{"compound": "CaMn2P2", "space_group": "I4/mmm", "method": "r2SCAN", "magnetic moment [μB per atom]": 0.00}
{"compound": "TlSnI3", "space_group": "R3c", "method": "r2SCAN", "magnetic moment [μB per atom]": 0.00}
{"compound": "Cs2KAu3Bi2", "space_group": "R3m", "method": "r2SCAN+rVV10", "magnetic moment [μB per atom]": 0.00}
{"compound": "Sc2Sn3Zr3", "space_group": "P63/mcm, No. 193", "method": "r2SCAN", "remark": "the magnetic order is undecided", "magnetic moment [μB per atom]": 0.00}
{"compound": "Bi2Hg3Te6", "space_group": "P31m, No. 157", "method": "r2SCAN+D4", "magnetic moment [μB per atom]": 0.00}
{"compound": "FeZn3", "space_group": "Pm-3m, No. 221", "method": "r2SCAN", "magnetic moment [μB per atom]": 0.56}
{"compound": "CuK4NiS4", "space_group": "P-1, No. 2", "method": "r2SCAN", "magnetic moment [μB per atom]": 0.00}
{"compound": "CuGaBr4", "space_group": "P-42c", "method": "HSE06+D3", "magnetic moment [μB per atom]": 0.00}
{"compound": "Cs2Se3Zr", "space_group": "Cmcm, No. 63", "method": "r2SCAN", "magnetic moment [μB per atom]": 0.00}
{"compound": "I3Tl", "space_group": "Pnma, No. 62", "method": "r2SCAN+rVV10", "magnetic moment [μB per atom]": 0.00}
{"compound": "Ag2Ba7Sr2Se8", "space_group": "R-3m", "method": "PBE", "magnetic moment [μB per atom]": 0.00}
{"compound": "TiNiAs", "space_group": "P-62m", "method": "r2SCAN", "magnetic moment [μB per atom]": 0.00}
{"compound": "Br9Nb2S4Tl5", "space_group": "Immm, No. 71", "method": "r2SCAN+rVV10", "magnetic moment [μB per atom]": 0.00}
{"compound": "Hf3Te2V", "space_group": "C2/m, No. 12", "method": "r2SCAN+rVV10", "magnetic moment [μB per atom]": 0.00}
{"compound": "Br6HfMg2", "space_group": "P3m1, No. 156", "method": "r2SCAN+rVV10", "magnetic moment [μB per atom]": 0.00}
{"compound": "Ca3PbSe4", "space_group": "P4/mmm", "method": "vdW-DF-cx", "magnetic moment [μB per atom]": 0.00}
{"compound": "2H-CuO2Sc", "method": "PBE", "magnetic moment [μB per atom]": 0.00}
{"compound": "C4TiV4", "space_group": "I4/m, No. 87", "method": "PBEsol", "magnetic moment [μB per atom]": 0.00}
{"compound": "NaAgIn2Se4", "space_group": "I-4", "method": "r2SCAN+rVV10", "magnetic moment [μB per atom]": 0.00}
{"compound": "KLaHf2S6", "space_group": "C2/m", "method": "PBEsol", "magnetic moment [μB per atom]": 0.00}
{"compound": "F7PdRu", "space_group": "P21/m, No. 11", "method": "r2SCAN+rVV10", "magnetic moment [μB per atom]": 0.00}
{"compound": "O3Rb3Tl", "space_group": "C2/m, No. 12", "method": "r2SCAN+rVV10", "magnetic moment [μB per atom]": 0.00}
{"compound": "HfK2Se3", "space_group": "C2/c, No. 15", "method": "PBE", "magnetic moment [μB per atom]": 0.00}
{"compound": "Zr2AlC MAX phase", "space_group": "P63/mmc", "method": "r2SCAN", "magnetic moment [μB per atom]": 0.00}
{"compound": "LiPS4Zn", "space_group": "P-42c, No. 112", "method": "r2SCAN+rVV10", "magnetic moment [μB per atom]": 0.00}
{"compound": "CHfO4", "space_group": "I41/amd, No. 141", "method": "PBE", "magnetic moment [μB per atom]": 0.00}
{"compound": "LaRhO3", "space_group": "Pnma", "method": "r2SCANh", "magnetic moment [μB per atom]": 0.00}
{"compound": "CoFeKP2", "space_group": "I-4m2, No. 119", "method": "r2SCAN", "magnetic moment [μB per atom]": 0.00}
{"compound": "CoIr2Rh2", "space_group": "P4/nmm, No. 129", "method": "r2SCAN", "magnetic moment [μB per atom]": 0.00}
{"compound": "GeH3Na", "space_group": "P213, No. 198", "method": "r2SCAN", "magnetic moment [μB per atom]": 0.00}
{"compound": "Ni2O6RuSc", "space_group": "R3, No. 146", "method": "r2SCAN+U", "remark": "the magnetic order is undecided", "magnetic moment [μB per atom]": 0.10}
{"compound": "Co2Ga5Mn", "space_group": "P42/mmc, No. 131", "method": "r2SCAN", "magnetic moment [μB per atom]": 0.82}